Calculated properties

According to DFT-r2SCAN, a neutral vacant O site in ordered Hf₀.₅Ti₀.₅O₂ [P1̄] (Wyckoff 2i, x = 0.29, y = 0.04, z = 0.38, oxygen-rich growth) has an unrelaxed formation energy E_f of 5.92 eV and a Δμ_tot of 0.0 Bohr magnetons.

According to DFT-HSE06, the (101̄0) corundum-type Mg₄Ta₂O₉ surface [P3̄c1] (Mg₂O₂ termination above O, from the bulk band edges) has a valence band maximum below the vacuum level of 7.2 eV.

According to DFT-r2SCAN, the (100) ordered Cd₀.₂Zn₀.₈Se₀.₈S₀.₂ surface [Imm2] (CdZn₄Se₄S termination above CdZn₄Se₄S, from the bulk band edges) has a valence band maximum below the vacuum level of 6.0 eV.

At the r2SCAN with HSE06 band edges level, a vacant W site in rubidium lanthanum tungstate [C2/m] (4i position, fractional coordinates 0.3, 0, 0.07) shows a zero-phonon line (ZPL) for hole capture at q = -3 of 2.88 eV, an E_rel (h⁺ capture at q = -3) of 1.19 eV, an emission maximum assuming radiative hole capture by a center of charge -3 of 1.69 eV and a PL FWHM (300 K, hole capture, initial charge -3) of 0.66 eV.

According to DFT-HSE06, a complex of Si-site B and N-site C in disilicon dinitride oxide [Cmc2₁] (remark: B_Si–C_N(+2) has rearranged away from the named sites; the host may rearrange around B_Si–C_N(+2); B_Si–C_N can rearrange into a lower defect; shallow levels aren't counted) has a max. stable charge state of 2 e.

According to DFT-r2SCAN, the (011) Sr₂Ti₂O₅ surface [Imma] (Ti termination above O, Sr, TiO₂, O, Sr and TiO₂) has a work function Φ of 2.9 eV.

According to DFT-HSE06, F on O's site next to a vacancy of Sc in cubic Sc2O3 [Ia-3] (remark: at or just beyond a band edge in HSE06) has a (2-/4-) thermodynamic transition level above the valence band edge of 5.96 eV and a (2-/4-) thermodynamic transition level below the conduction band edge of -0.26 eV.

At the r2SCAN with HSE06 band edges level, a vacant P site in ordered MgSiAs₀.₅P₁.₅ [C2] (Wyckoff position 4c at (0.25, 0.26, 0.71)) (remark: further charges may be stable) shows a zero-phonon line (ZPL) for hole capture at q = 0 of 1.04 eV, an E_rel (h⁺ capture at q = 0) of 0.31 eV, a mean energy of the phonons coupled to hole capture by a centre of charge 0 of 28 meV, a lower bound to the Huang-Rhys S factor for hole capture at a centre in charge state 0 of 11.1, a classical activation barrier to radiationless hole capture at a centre of charge 0 of 0.42 eV and an emission maximum assuming radiative hole capture by a center of charge 0 of 0.72 eV.

According to DFT-r2SCAN, the (101) HfCoGe surface [Pnma] (Ge termination above 2 Hf) has a surface formation energy of 1.9 J/m2.

According to r2SCAN with HSE06 band edges, Si-site P in Cu₂MgSiSeS₃ [Cm] has a number of unpaired spins in charge state +1 of 0.00, a number of unpaired spins in charge state 0 of 1, a number of unpaired spins in charge state -1 of 0.00, a number of unpaired spins in charge state -2 of 1 and a number of unpaired spins in charge state -3 of 0.00.

According to DFT-r2SCAN, the (010) La₂NiIrZn₄ surface [Amm2] (La₂NiIrZn₄ termination above La₂NiIrZn₄) has a La surface-atom displacement along the outward normal, referenced to the slab center of -0.04 Å, a Ni surface-atom displacement along the outward normal, referenced to the slab center of -0.19 Å, a Zn surface-atom displacement along the outward normal, referenced to the slab center of -0.07 Å and an Ir surface-atom displacement along the outward normal, referenced to the slab center of -0.19 Å.

According to DFT-HSE06, the (111̄) Ag₂GeTe₃ surface [Cc] (Ag termination above Ag and Te, from the bulk band edges) has a CBM depth below vacuum of 4.8 eV.

At the r2SCAN with HSE06 band edges level, Cd-site Li in ordered Hg₀.₅Cd₀.₂₅Zn₀.₂₅S [I4̄2m] shows a (+/-) thermodynamic transition level above the valence band edge of 0.26 eV and a (+/-) thermodynamic transition level below the conduction band edge of 1.11 eV.

At the r2SCAN with HSE06 band edges level, O-site N in CaAl₂SiO₆ [Cc] (site at 0.4 0.09 0.63, multiplicity 4, Wyckoff letter a) shows a (2+/+) thermodynamic transition level above the valence band edge of 0.91 eV, a (2+/+) thermodynamic transition level below the conduction band edge of 5.73 eV, a (+/0) thermodynamic transition level above the valence band edge of 1.79 eV, a (+/0) thermodynamic transition level below the conduction band edge of 4.85 eV, a (0/-) thermodynamic transition level above the valence band edge of 2.21 eV and a (0/-) thermodynamic transition level below the conduction band edge of 4.44 eV.

At the r2SCAN+rVV10 level, the (001) Tl₄Nb₂S₁₁ surface [P1̄] (S termination above Tl, from the bulk band edges) shows a valence band maximum below the vacuum level of 5.1 eV.

According to DFT-r2SCAN, a neutral P vacancy in SrNi2P2 [I4/mmm] (P-rich) has a defect formation energy of 2.1 eV.

At the DFT-r2SCAN level, a single Lu ↔ Si site swap in lutetium pyrosilicate [P4₃2₁2] (charge: 0) (remark: ends as another defect, in which an exchanged atom lies far from the site that it was given) shows a ΔE for site exchange of a nearby atom pair of 4.89 eV.

At the r2SCAN with HSE06 band edges level, an O self-interstitial in BeSeO₃·H₂O [P2₁2₁2₁] (growth conditions giving the lowest defect formation energy) (remark: further charges may be stable) shows a formation energy (E_F = E_g/2) of 1.52 eV.

At the r2SCAN with HSE06 band edges level, a Sc antisite on the Sr site in SrSc₂S₄ [Pnma] (remark: further charges may be stable) shows a PL FWHM (300 K, hole capture, initial charge 0) of 0.34 eV.

According to r2SCAN with HSE06 band edges, Ag₃AuSeS [I2₁3] (remark: only lower bounds) has an n-type doping limit below the CBM of 0.19 eV.

At the DFT-HSE06 level, a S self-interstitial in Mg₂CdS₃ [Fdd2] (remark: further charges may be stable) shows a (2+/0) thermodynamic transition level above the valence band edge of 0.62 eV, a (2+/0) thermodynamic transition level below the conduction band edge of 2.96 eV, a (0/2-) thermodynamic transition level above the valence band edge of 3.38 eV and a (0/2-) thermodynamic transition level below the conduction band edge of 0.19 eV.

According to DFT-r2SCAN, the (0001) TlScMo₂O₈ surface [P3̄m1] (a half-occupied layer of Tl termination above O, from the bulk band edges) has a CBM depth below vacuum of 3.5 eV.

According to r2SCAN with HSE06 band edges, a vacant Mg site in Cu₂MgSiS₄ [I4̄2m] has a (0/-) thermodynamic transition level above the valence band edge of 0.09 eV, a (0/-) thermodynamic transition level below the conduction band edge of 2.88 eV, a (-/2-) thermodynamic transition level above the valence band edge of 0.60 eV and a (-/2-) thermodynamic transition level below the conduction band edge of 2.38 eV.

According to DFT-r2SCAN, monocalcium aluminate [P2₁/c] has a first-neighbor distance r(Al–O) of 1.74 Å and a first-neighbor distance r(Ca–O) of 2.29 Å.